Simulation summary

Ta3Hf2C5 (I4/mmm, No. 139), substitutional oxygen on the carbon site (next to 6 Ta), O doping level: 20%
functional: WC
density of states within about 0.4 eV of the Fermi level: 0.412 states/eV per atom

KMo2AgC2 (P-6m2, No. 187), neutral silver vacancy, 24-atom supercell
functional: GGA-PBEsol
density of states within about 0.4 eV of the Fermi level: 0.689 states/eV per atom